Calculated properties

compound & space group & case & method & remark & result \\
\hline
Rb2K2CdP2 & R-3m & strontium dopant on a rubidium site (Sr_{Rb}), 1-in-8 replacement & DFT (r2SCAN) & - & cell parameter a 5.804 Å; unit-cell edge length c 27.17 Å; mean dopant-site bond length (CN = 9) 3.527 Å; relative change in mean atomic volume -1.548 % \\
LaPt2Zn4 & P42/mnm & (001) surface, 10.5 Å film & DFT-PBEsol & doubtful & density of states within about 0.2 eV of the Fermi energy 0.526 states/eV per atom \\
MgHfBi & - & (100) film, thickness ≈ 11 Å, indexed as {110} in the underlying tetragonal cell, Hg substituted for the outermost Mg & optPBE-vdW & - & workfunction 4.29 eV \\
ordered Mg0.5Zn0.5SiO3(001) surface & C2/c & 5.0 Å thick & DFT (r2SCAN) & - & surface energy per unit area 1.32 J/m2 \\